Formula	Symmetry	System	Method	Remark	Result
amorphous In-Zn oxide (In:Zn = 1:5)	-	O atom (neighbours Zn at 1.94 Å (which has 4 O), Zn at 2.04 Å (4 O), Zn at 2.05 Å (5 O), In at 2.06 Å (5 O)), defect-free, quenched sample 4, 1 eV broadening, energy scale calibrated to ZnO's measured peak	r2SCAN with a full core hole	not checked against measurements; a learned potential made the glass	O K-edge σ$_{abs}$ at peak 1 of 2 1.06 Mb; O K-edge XAS peak cross-section (peak 2 of 2) 0.68 Mb
one extra Ti atom in 7% F fluorosilicate glass (SiOF)	-	charge +1, Fermi level at mid-gap, mean over cells' lowest sites	r2SCAN meta-GGA	not checked against measurements; the glass is a bond-switching model	solution energy with bulk titanium as the reference state 1.21 eV; dissolution energy with respect to a free Ti atom -3.43 eV
amorphous oxide of In and Ga in the atomic ratio 3:1	-	O atom (neighbours In at 2.06 Å (which has 5 O), In at 2.09 Å (4 O), In at 2.14 Å (6 O); 3.53 Å from the defect) at an O vacancy (charge +2; the missing O was bonded to 3 In; nearest metals In at 2.5 Å, In at 2.6 Å, In at 2.9 Å, Ga at 3.1 Å and In at 3.2 Å)	r2SCAN with half a core hole	such values missed their lab check; a learned potential made the glass; includes a lasting rearrangement of the glass	O K-edge absorption onset shift relative to the same atom without the defect -0.41 eV; O K-edge XANES centroid shift (same atom, with defect minus without) -0.12 eV
amorphous oxide of In and Zn in the atomic ratio 5:1	-	In atom (neighbours O at 2.17, 2.17, 2.17, 2.18, 2.20 and 2.23 Å; nearest metal In at 3.06 Å; 3.67 Å from the defect) at an O vacancy (charge +2; the missing O was bonded to 3 In; nearest metals In at 2.3 Å, In at 2.5 Å, In at 3.0 Å, In at 3.6 Å and In at 3.7 Å)	LAK on r2SCAN geometries	such values missed their lab check, which had only other elements; a learned potential made the glass; includes a lasting rearrangement of the glass	C_Q(¹¹⁵In) 138 MHz; quadrupolar asymmetry 0.68
Si nitride Si-N bond cleavage by HF$_{2}$⁻ (SiF$_{3}$-N(SiH$_{3}$)$_{2}$ cluster, aqueous phase)	-	6 further explicit waters, etchant at 1 mol/L, an alternative to the lowest path found, associative path	ωB97M-V/C-PCM//B3LYP-D4	this method missed its lab check; rough, as a constrained structure stands in for a saddle; ωB97M-V's Si-N barriers are far below those from measured etch rates	ΔG‡ at 25 °C (maximum rise in G from the reactants or any prior minimum) 39.1 kJ mol⁻¹
amorphous In-Ga-Zn-O (In:Ga:Zn = 1:4:1)	-	Ga atom (bonded to 4 O; 3.71 Å from the defect) at an O vacancy holding one H (charge +1; as H on metal; the missing O was bonded to 1 In, 2 Ga and 1 Zn; nearest metals Ga at 1.8 Å, In at 2.3 Å, Ga at 2.8 Å, Zn at 2.9 Å and Zn at 3.2 Å)	r2SCAN meta-GGA	not checked against measurements; a learned potential made the glass; without the cell's charged background, about 0.2 eV higher per unit of positive charge; with the core hole its sign may differ	initial-state Ga 1s core-level binding energy shift relative to the Ga average in the defect-free film 0.40 eV; initial-state ΔBE(Ga 1s) vs. the same atom without the defect 0.18 eV
chlorinated monoclinic HfO$_{2}$($\bar{1}$11) surface at a Cl coverage of 9.2 nm⁻²	-	ligand transfer Cl* + Htfac → tfac* + HCl (tfac = trifluoroacetylacetonate), which hands tfac to a top Hf atom (originally bonded to 4 O and 3 Cl), 1.31 nm² cell	ωB97M-V//r2SCAN+rVV10	r2SCAN+rVV10 missed its lab check on barriers; a higher saddle may lie on the way; a lower path may exist; includes the strain of a crowded layer	ΔE‡ relative to the adsorbed state 1.55 eV; energy of the transition state relative to the isolated reactants 0.93 eV; overall activation energy with desorption included, taken as the largest climb from any state to a later one 1.55 eV
germanium (100) surface (2×1) whose dimers each carry one hydrogen atom and one SH group, with all the groups on the same side of the row	-	Zn atom (in C2H5Zn; bonded to C, and to 2 S of the surface) of the adsorbed product of the step S-H* + ZnEt2 → S-ZnEt* + C2H6, coverage 0.78 per nm²	r2SCAN ΔSCF on r2SCAN+rVV10 geometries	not checked against measurements; the product may have lower forms	ΔE$_{B}$(Zn 2p3/2) relative to Zn bonded to 2 C in gas-phase DEZ -1.50 eV; initial-state part of the Zn 2p3/2 shift (relative to Zn bonded to 2 C in gaseous ZnEt2) 0.38 eV; final-state (screening) part of the Zn 2p3/2 shift (relative to Zn bonded to 2 C in gaseous ZnEt2) -1.88 eV
thermal ALD of CoAl on Al/Co-terminated CoAl(110) from Co(EtCp)2, then AlCl3, then H2	-	doses: 10 Pa for 2 s then 100 Pa for 10 s then 100 Pa for 10 s, with 5 s purges	a mean-field microkinetic model on r2SCAN+rVV10//rev-vdW-DF2 (worse than guessing on published processes)	this model missed its lab check; the model has no sink for the precursor's carbon, so any that stays limits growth; the slab's lower magnetic state isn't used; self-limited growth, off the film's composition	net Co growth per cycle at 400 °C 0.62 atoms/nm²
m-ZrO$_{2}$	-	Si-Si pair (Si$_\text{Zr}$–Si$_\text{Zr}$), charge -1, spin 1/2, about C1 symmetry, nucleus: O with 1 Si at 1.81 Å and 3 Zr at 2.19 to 2.29 Å, 2.21 Å from the atom with the most spin	r2SCAN on HSE06 geometries	this charge is never the stable one; in a test radical the isotropic part was over 25% off the all-electron value	Fermi contact hyperfine coupling a$_{iso}$ of ¹⁷O -6.98 MHz; axial component of the ¹⁷O hyperfine tensor, (A∥ − A$_{iso}$)/2 -2.68 MHz
CHCHCHCCH adsorbate on the Co/Si-terminated CoSi$_{2}$(110) facet	-	-	r2SCAN+rVV10//rev-vdW-DF2	the same calculation in rev-vdW-DF2 missed its lab check	energy of formation from CH$_{4}$(g) and H$_{2}$(g) 5.50 eV
Cl-Si(100) surface (2×1, 1 Cl on each dimer atom)	-	etch step FNO(g) → F (held as an anion, near the surface but with no covalent bond to it) + NO (near the surface, with no covalent bond to it), with none of the surface's bonds parted, where the NO is held as a cation (the first reaction of FNO near the Si-Si back bond of (*Si)2(*SiCl)SiCl), 1.18 nm² cell	rev-vdW-DF2//r2SCAN+rVV10	not checked against measurements	ΔE$_{ads}$ prior to reaction (< 0 when bound) -0.17 eV; product energy relative to the separated reactants -0.23 eV
bare diamond(100), with symmetric dimers (2×1)	-	C atom (bonded to H, N and C, and to C of the surface) of intact adsorbed pyridine, coverage 0.99 per nm²	r2SCAN on r2SCAN+rVV10 geometries	-	ground-state Bader charge of C 0.37 e; q$_{Bader}$(C) with the core hole (hole charge included) -0.68 e; ΔN$_{Bader}$ of the adsorbate (core-hole state minus ground state, overestimates charge transfer) 0.72
amorphous oxide of In and Zn in the atomic ratio 1:2	-	O atom (neighbours In at 2.10 Å (which has 4 O), Zn at 2.10 Å (4 O), In at 2.14 Å (5 O), In at 2.59 Å (5 O); 2.38 Å from the defect) at an O vacancy with one H 2.4 Å away (charge 0; as H on metal; the missing O was bonded to 2 In and 1 Zn; the metals nearest to the vacant site are In at 1.8 Å, Zn at 1.8 Å, In at 2.4 Å, In at 3.1 Å and Zn at 3.7 Å)	HSE06 on r2SCAN geometries	not checked against measurements; a learned potential made the glass; this form is never the stable one in HSE06	¹⁷O isotropic hfcc -49.1 MHz; smallest-magnitude principal component of the oxygen-17 hyperfine interaction -39.5 MHz; principal ¹⁷O HFCC (middle in magnitude) -40.6 MHz; ¹⁷O hyperfine principal value (largest in magnitude) -67.3 MHz
the aqueous cleavage of the Si-O bond of Si(CH2Cl)(CH3)2-OSiH3 (a cluster model of a silylated oxide or low-k film) by HF	-	3 further explicit waters, etchant at 1 mol/L, associative path	PBE0-D3(BJ)/SMD//B3LYP-D4	this method missed its lab check	reactant-complex free energy at 25 °C, referenced to the free reactants 28.3 kJ mol⁻¹; Gibbs free energy change for forming the intermediate adduct from the separated reactants at 25 °C 105.4 kJ mol⁻¹; relative Gibbs energy of the post-reaction complex (25 °C, separated reactants as zero) 21.8 kJ mol⁻¹
amorphous SiO2 with 4.1 F per nm²	-	etch step (*O)2SiF2 + NF3(g) → (*O)SiF3 + *ONF2 (NF3 breaking the Si-O back bond), at the Si that starts bonded to F at 1.56, F at 1.58, O at 1.60 and O at 1.61 Å, whose 1.61 Å bond breaks, 1.45 nm² cell	HSE06-D3(BJ)//r2SCAN+rVV10	r2SCAN+rVV10 missed its lab check on barriers; a lower path may exist; its electronic state is in doubt; one patch of a glass that a learned potential made; one site of one small amorphous model; the surface is metastable, as it has a lower form	intrinsic activation barrier (referenced to the adsorbed reactants) 2.56 eV; E(TS) − E(separated reactants) 2.36 eV; reverse activation energy 2.56 eV; overall reaction barrier, taken as the greatest climb from any state to one after it 2.56 eV
ZrC	Fm$\bar{3}$m	Os diffusion by exchange with a vacancy, on Zr's site, paired with a vacancy of Zr, rich limits set by the pure elements or spontaneous vacancies, ignoring other compounds	optB86b-vdW on r2SCAN geometries	the same calculation in r2SCAN missed its lab check; a lower path may be missing; diffusion in real samples may be far faster	E$_{a}$ for diffusion, equilibrium c$_{v}$, Zr-rich 10.97 eV; E$_{a}$ for diffusion, equilibrium c$_{v}$, C-rich 9.78 eV
gaseous LaCl3(PMe3)⁻	-	doublet, anion of: trichloro(trimethylphosphine)lanthanum	ωB97X-D3(BJ)	-	La Hirshfeld charge 0.24 e; least positive Hirshfeld charge at a single Cl center -0.45 e; highest Hirshfeld charge on any Cl atom -0.40 e; Hirshfeld partial charge on PMe3 0.00 e; Hirshfeld atomic spin population of lanthanum 0.80; lowest Hirshfeld spin population (N$_{α}$ − N$_{β}$) on one Cl atom 0.01
supported Sb5 cluster on the bare (10$\bar{1}$0) facet of ZnO in the wurtzite (B4) structure	-	unreacted with the surface	r2SCAN+rVV10	this method missed its lab check; the flat form isn't level	heaped or upright minus flat-lying energy difference -0.04 eV
α-Ga$_{2}$O$_{3}$ in space group R-3c with Ce on 1.56% of its Ga sites, N(Ce) = 6.5×10²⁰ cm⁻³	-	periodic array of neutral dopants, at the undoped r2SCAN lattice, no spin-orbit coupling	r2SCAN meta-GGA	not checked against measurements; dopant states pin the Fermi level, so the carrier count is an estimate	calculated centre of gravity of the majority-spin impurity band in the band gap above the top of the valence band 0.09 eV; calculated E$_{min}$ − E$_{VBM}$ for the majority-spin impurity band in the gap 0.07 eV; calculated top of the majority-spin in-gap impurity band relative to the VBM 0.11 eV; proportion of majority-spin in-gap impurity band states occupied by electrons 100 %; Ce character of the majority-spin in-gap impurity band 6 %; contribution of the atoms neighboring Ce to the majority-spin in-gap impurity band 42 %
TiN(111), with a full layer of O in the places of the next N, and H on one O in three	-	band of the Mo-Cl stretch of Cl bonded to Mo (mixed with the motion of the slab's own bonds; one mode per cell) at the reacting site after the step O-H* + MoO2Cl2 → O-MoO2Cl* + HCl, 0.9 nm² cell	rev-vdW-DF2	not checked against measurements; an idealized termination; the product may have lower forms	IR band intensity per simulation cell (electric field along the surface normal) 23 km/mol
Al$_{2}$O$_{3}$ (amorphous, 7.2 surface OH per nm²)	-	C atom (bonded to H, 2 C and Zr; one of 5 alike) of intact adsorbed ZrCp(NMe2)3, coverage 0.45 per nm²	r2SCAN on r2SCAN+rVV10 geometries	one small patch, and a learned potential made the glass; the surface is metastable, as it has a lower form; at best metastable, as a reacted form is lower; a bond of the surface opens	ground-state Bader charge of C -0.14 e; q$_{Bader}$(C) with the core hole (hole charge included) -1.28 e; ΔN$_{Bader}$ of the adsorbate (core-hole state minus ground state, overestimates charge transfer) 0.08; max–min spread in initial-state C 1s chemical shifts among like atoms 0.20 eV
rhodium interstitial in amorphous Zn$_{2}$SiO$_{4}$	-	charge -1, Fermi level at mid-gap, mean over cells' lowest sites	r2SCAN+rVV10 on r2SCAN geometries	not checked against measurements; a learned potential made the glass; the glass settled further in some cells	solution energy with bulk rhodium as the reference state 3.45 eV; dissolution energy with respect to a free Rh atom -2.33 eV
normal Si–Si bond plus one extra F atom near the interface of SiO$_{2}$ with strain-relaxed Si$_{0.5}$Ge$_{0.5}$(001)	-	0.7 Å into the Si0.5Ge0.5 from interface 2	HSE06 hybrid DFT	one site in one model; not checked against measurements	detachment energy of fluorine as a free atom, with the charge state staying at 0 3.45 eV; F binding energy E$_{b}$ (free-atom reference, E$_{F}$ at the Si$_{0.5}$Ge$_{0.5}$ VBM, positive = bound) 3.95 eV
ordered Ga$_{0.75}$Al$_{0.25}$P	P$\bar{4}$3m	Pt substituting for Ga (Pt$_\text{Ga}$), an ordered alloy	G0W0 from r2SCAN + r2SCAN relaxation energies	spin-orbit coupling matters here, and is left out; less sure for a partly filled d or f shell; a charge may not be stable; not converged with the cell's size; not checked against measurements	(-2/-3) triple acceptor level above the valence band 2.41 eV
MgO	-	Na-Ti pair (Na$_\text{Mg}$–Ti$_\text{Mg}$), charge 0, spin 1/2, about Cs symmetry, nucleus: Ti with 6 O at 1.98 to 2.12 Å, part of the defect and with the most spin	PBEsol on HSE06 geometries	-	N↑ − N↓ in the atom's Voronoi cell 0.853 electrons
otherwise chlorine-covered germanium (001)-(2×1) surface	-	reaction Cl* + H* → HCl(g) (recombinative desorption) at the two atoms of one dimer (Ge-Cl and Sn-H), 2.56 nm² cell	RPBE//r2SCAN+rVV10	r2SCAN+rVV10 missed its lab check on barriers	forward activation energy 1.19 eV; barrier for the back reaction of the adsorbed products 0.67 eV; overall reaction barrier, maximum energy rise from any state to a subsequent state, including product desorption 1.19 eV
amorphous oxide of In and Zn in the atomic ratio 2:1	-	O atom (bonded to 1 In and 3 Zn; 3.26 Å from the defect) at an O vacancy with one H 3.7 Å away (charge -1; as H on metal; the missing O was bonded to 1 In and 2 Zn; the metals nearest to the vacant site are Zn at 1.7 Å, In at 1.8 Å, Zn at 1.8 Å, Zn at 3.0 Å and In at 3.4 Å)	r2SCAN meta-GGA	not checked against measurements; a learned potential made the glass; it may ionize in a larger cell; metals trap two of the electrons, and in HSE06 such forms are almost never as stable as charge +1; without the cell's charged background, about 0.2 eV higher per unit of positive charge; with the core hole its sign may differ	initial-state O 1s core-level binding energy shift relative to the O average in the defect-free film 0.48 eV; initial-state ΔBE(O 1s) vs. the same atom without the defect -0.04 eV
oxygen vacancy in amorphous In–Ge–O (In:Ge = 5:1)	-	-	r2SCAN meta-GGA	a learned potential made the glass; not checked against measurements; the RPA puts such levels lower in energy; some of its traps are shallow in r2SCAN, and may ionise in a larger cell; leaves out sites that trap nothing; at some sites another trap is over 1 eV lower	site-to-site standard deviation of the +2/0 thermodynamic transition level 0.32 eV; σ[ε(+2/0)] over sites, any downhill hops included for each charge state 0.38 eV; σ[ε(+2/0)] over sites, both charges kept on one site 0.32 eV
borophosphosilicate glass (BPSG) with 3 B and 2 P atoms per 14 Si atoms (Si$_{28}$B$_{6}$P$_{4}$O$_{75}$ cell)	-	reaction P-O + H2S → P-SH + H-O of one molecule with one P-O bond, lowest found in a search over such bonds	r2SCAN+rVV10	this method missed its lab check on reaction energies; the glass is a bond-switching model	energy of the product minus that of the free molecule plus the empty glass -0.10 eV
interstitial O near the interface of Al2SiO5 on GaN(0001)	-	1.3 Å into the amorphous Al2SiO5 from interface 2, the N face, (000-1), of GaN against Al2SiO5, bonded to 2 Al + 1 Si at charge +2, bonded to 3 Al at charge -2, Fermi level at the VBM of GaN, against O2 molecules	HSE06 hybrid DFT	one site in one model; includes a wider rearrangement of the stack; its depth differs with its charge; not checked against measurements	formation energy for a defect charge of -2 3.23 eV
rutile (TiO$_{2}$)	-	Hg substituting for Ti (Hg$_\text{Ti}$), charge -2, atom: Ti with 6 O at 1.86 to 2.00 Å, 3.0 Å from the defect	HSE06 ΔSCF on r2SCAN geometries	such values missed their lab check, which had only other elements	change in titanium 2p binding energy from its perfect-crystal value -0.42 eV